[rev-vdW-DF2] monoclinic ZrSnS3Se [No. 8], ultrathin sheet, 2 layers (remark: doubtful: the smearing may have much effect on the result): electron affinity (EA) = 6.35 eV
[r²SCAN] (100)-oriented monoclinic K2MgGeS4 surface [No. 5], 10.6 Å film: electron affinity (EA) = 3.08 eV
[HISS] (010)-oriented monoclinic Pb3SnSe2Te2 surface [No. 8], 4.4 Å film: electron affinity (EA) = 3.35 eV
[GGA-PBEsol] (0001)-oriented hexagonal ErH3O3 surface [No. 176], 3.5 Å film (remark: not the ground state): electron affinity (EA) = 3.70 eV
[GGA-PBEsol] monoclinic AgBO2 (silver metaborate) [No. 15], (100) face, 8.7 Å film: electron affinity (EA) = 5.18 eV
[LDA] rhombohedral HfSn2S3Se3 [No. 146], ultrathin sheet, 3 layers (remark: doubtful): electron affinity (EA) = 5.89 eV
[HISS] Mg2GeO4 [Fddd], (001) surface, 10.8 Å film: electron affinity (EA) = 2.92 eV
[SCAN+rVV10] (010)-oriented orthorhombic RaAg2SnS4 surface [No. 23], 3.6 Å film: electron affinity (EA) = 3.67 eV